| compound | symmetry | system | method | remark | specific surface energy [J/m^2] |
|---|---|---|---|---|---|
| Ca2Cu2Ga | C2/c | (010) face, 11.1 Å film | HSE06 hybrid DFT | doubtful: it includes the strain energy of another functional's geometry | 0.86 |
| Ba2Sr3Pd | Immm | (100) face, 8.8 Å film | r²SCAN+rVV10 | - | 0.53 |
| K3VO4 | I-42m | (100) face, 8.3 Å film | r²SCAN+rVV10 | - | 0.54 |
| Ta3Nb4Mn | P4/mmm | (110) face, 9.1 Å film | SevenNet-0 (machine-learned potential) | - | 2.34 |
| HfNb2Si2 | P4/mbm | (100) face, 6.8 Å film | DFT-LDA | doubtful: it includes the strain energy of another functional's geometry | 2.92 |
| SnAs | P6_3/mmc | (10-10) face, 10.3 Å film | HISS | doubtful: it includes the strain energy of another functional's geometry | 0.56 |
| SrAg2Zn | R-3m | (11-20) surface, 4.5 Å film | BEEF-vdW | doubtful: it includes the strain energy of another functional's geometry | 0.55 |
| VNi6Ge6 | P6/mmm | (10-11) surface, 11.3 Å film | r²SCAN+rVV10 | doubtful: it includes the strain energy of another functional's geometry | 1.66 |
| BaZn2Al | R-3m | (11-20) face, 8.8 Å film | r²SCAN+SOC | doubtful: it includes the strain energy of another functional's geometry | 0.69 |
| PdNi3 | R-3m | (10-10) face, 4.4 Å film | DFT (PBEsol) | - | 2.24 |
| Cu2BSe3 | Cmc2_1 | (100) face, 5.5 Å film | BEEF-vdW | doubtful: it includes the strain energy of another functional's geometry | 0.33 |
| FeCo4Ni8 | C2/m | (110) face, 9.5 Å film | HISS | doubtful: it includes the strain energy of another functional's geometry | 1.19 |
| In2GaAlSe6 | C2/c | (010) face, 8.2 Å film | HSE06 hybrid DFT | - | 0.17 |
| Co2Ni | I4/mmm | (110) face, 8.6 Å film | AM05 | doubtful: it includes the strain energy of another functional's geometry | 3.12 |
| Hf2IrAl3 | P6_3/mmc | (10-10) face, 4.5 Å film | DFT (PBEsol) | - | 1.92 |
| ScMoB2 | Amm2 | (010) face, 9.7 Å film | r2SCAN meta-GGA | - | 3.23 |
| Sr4IrAu | P4/mmm | (101) surface, 4.2 Å film | r2SCAN meta-GGA | - | 0.46 |
| Mg4NiCu | P4/mcc | (101) face, 6.0 Å film | r2SCAN meta-GGA | - | 1.10 |
| V5CoPt4 | P4/mmm | (110) face, 3.8 Å film | SevenNet-0 (machine-learned potential) | - | 2.03 |
| MgPdAu6 | I4/mmm | (100) surface, 6.0 Å film | HSE06 hybrid DFT | doubtful: it includes the strain energy of another functional's geometry | 1.13 |
| IrNi5Zn6 | Cmmm | (010) face, 6.1 Å film | HSE06 hybrid DFT | doubtful: it includes the strain energy of another functional's geometry | 1.67 |
| ZrNb2WN4 | P3m1 | (11-20) face, 7.4 Å film | optPBE-vdW | doubtful: it includes the strain energy of another functional's geometry | 2.25 |
| Sr2MgZnBi4 | I-4m2 | (100) face, 6.8 Å film | r2SCAN meta-GGA | - | 0.64 |
| Ta2Ge | Pnma | (100) face, 10.2 Å film | HSEsol | doubtful: it includes the strain energy of another functional's geometry | 3.41 |
| BaCaZn | P4/nmm | (110) face, 10.9 Å film | DFT-LDA | doubtful: it includes the strain energy of another functional's geometry | 0.74 |
| Cu7In6 | R-3m | (10-11) face, 8.9 Å film | AM05 | doubtful: it includes the strain energy of another functional's geometry | 0.96 |
| ScPtNiGa | P6_3mc | (11-20) face, 10.4 Å film | r2SCAN meta-GGA | - | 1.63 |
| KAgInCl6 | C2 | (100) face, 13.8 Å film | DFT (PBEsol) | - | 0.13 |
| Pt2B | Fddd | (010) surface, 10.7 Å film | PET-MAD-S 1.6 (machine-learned potential) | - | 1.60 |
| RhCu | I4_1/amd | (001) face, 11.1 Å film | r2SCAN meta-GGA | - | 2.30 |
| MgLaPd4In2 | R-3m | (11-20) face, 11.3 Å film | DFT-LDA | doubtful: it includes the strain energy of another functional's geometry | 1.27 |
| BaAg2GeS4 | I222 | (001) face, 4.0 Å film | HSE06 hybrid DFT | - | 0.33 |